Calculated properties

CdZnSb3As (space group P41, No. 76)
functional: r²SCANh
total magnetic moment per atom: 0.0 μB per atom

Y2GaRuO6 (space group P21/c)
functional: DFT (r2SCAN)
remark: the magnetic order is undecided
total magnetic moment per atom: 0.0 μB per atom

Mg6CBi2 (space group Fm-3m, No. 225)
functional: DFT (r2SCAN)
total magnetic moment per atom: 0.0 μB per atom

Cu2Te (space group Pmmn, No. 59)
functional: DFT (r2SCAN)
total magnetic moment per atom: 0.0 μB per atom

W4IrC3 (space group P-6m2, No. 187)
functional: DFT (r2SCAN)
total magnetic moment per atom: 0.0 μB per atom

KGdS2 (space group R-3m, No. 166)
functional: hybrid DFT (HSE06)
remark: the magnetic order is undecided
total magnetic moment per atom: 0.0 μB per atom

MoFeSi (space group F-43m)
functional: r²SCAN+rVV10
total magnetic moment per atom: 0.0 μB per atom

VTcN4H4 (space group Pm, No. 6)
functional: r²SCAN+rVV10
total magnetic moment per atom: 0.0 μB per atom

Li3Sc7Ge4Mo12S42 (space group P1)
functional: DFT (r2SCAN)
total magnetic moment per atom: 0.0 μB per atom

LiAgGa2S4 (space group I-4, No. 82)
functional: r²SCAN+rVV10
total magnetic moment per atom: 0.0 μB per atom

Cu2SiO3 (space group Cmcm)
functional: hybrid DFT (HSE06)
total magnetic moment per atom: 0.0 μB per atom

K10Ge(PO4)4 (space group P1, No. 1)
functional: DFT (r2SCAN)
total magnetic moment per atom: 0.0 μB per atom